Simulation summary

compound & method & height of Zr above the clean surface's top atoms [Å] & displacement of Zr from the lattice site [Å] & distance from Zr to the nearest Rh [Å] & Bader charge of Zr [e] & largest displacement of a host atom [Å] \\
\hline
substitutional Zr at a site 1.8 Å below the Rh(100) surface & rev-vdW-DF2 & -1.72 & 0.10 & 2.66 & 1.59 & 0.09 \\